OFR2 run on titanium aluminum tin carbide Ti₄AlSnC₂ (P6̄m2), neutral Ti-on-Sn antisite (TiSn), 32-atom supercell finished: DOS near EF (about ±0.4 eV) = 0.544 states/eV per atom
r²SCAN+rVV10 run on PtAl₈ intermetallic (I4/mmm), Ni atom occupying a Pt lattice site (NiPt), 1 out of 8 finished: DOS near EF (about ±0.4 eV) = 0.371 states/eV per atom
r²SCAN run on TiMoGa intermetallic (I4mm) finished: DOS near EF (about ±0.4 eV) = 0.868 states/eV per atom
r²SCAN+SOC run on Ta₃Mo₅ intermetallic (P4/mmm), neutral Ta-on-Mo antisite (TaMo) (next to 8 Mo), 32-atom supercell finished: DOS near EF (about ±0.4 eV) = 0.573 states/eV per atom
vdW-DF-C09 run on LaGa₂SiGe (P3m1) finished: DOS near EF (about ±0.4 eV) = 0.353 states/eV per atom
TM run on Ti₄SnC₂P (P6̄m2), W atom occupying a Ti lattice site (WTi) (site 2 of 2), 1 out of 16 finished: DOS near EF (about ±0.4 eV) = 0.379 states/eV per atom
WC run on CaPdAg intermetallic (Imma) finished: DOS near EF (about ±0.4 eV) = 0.346 states/eV per atom
HSEsol run on MgAgSe₂O₆ (C2/m) finished: DOS near EF (about ±0.4 eV) = 0.176 states/eV per atom
r²SCAN run on Zr₃Ir₂NiZn₂Ga (Cm) finished: DOS near EF (about ±0.4 eV) = 0.602 states/eV per atom
r²SCAN+SOC run on hafnium titanium nitride Hf₄Ti₃N₇ (R3m) finished: DOS near EF (about ±0.4 eV) = 0.353 states/eV per atom
GGA-PBEsol run on TiFePt2 (P4/mmm), neutral Pt vacancy, 32-atom cell (remark: doubtful) finished: DOS near EF (about ±0.4 eV) = 0.601 states/eV per atom, spin polarisation in the vicinity of the Fermi level = -71.08 %, total spin magnetic moment of the cell = 14.93 μB, max. atomic spin moment ms = 2.338 μB
r²SCAN run on Hf3TiN4 (P4/mmm), O substituting for N (next to 2 Hf and 4 Ti), 1 in 16 finished: DOS near EF (about ±0.4 eV) = 0.351 states/eV per atom
HSEsol run on Sc10Ge4N3 (I4/mmm) finished: DOS near EF (about ±0.4 eV) = 0.493 states/eV per atom
r²SCAN+rVV10 run on Sr2Pd4ZnP3 (P-4m2), Cd substituting for Pd (site 1 of 3), 1 in 16 finished: DOS near EF (about ±0.4 eV) = 0.425 states/eV per atom
TM run on Mn₂FeAl₃ intermetallic (P4/mmm), Pb atom occupying an Al lattice site (PbAl) (13-fold site), 1 out of 12 finished: DOS near EF (about ±0.4 eV) = 0.719 states/eV per atom, spin polarisation in the vicinity of the Fermi level = -26.40 %, total spin magnetic moment of the cell = 21.4 μB, max. atomic spin moment ms = 2.765 μB
HSE run on KEuSiS₄ (P2₁/m) finished: DOS near EF (about ±0.4 eV) = 0.205 states/eV per atom, spin polarisation in the vicinity of the Fermi level = 89.16 %, max. atomic spin moment ms = 6.340 μB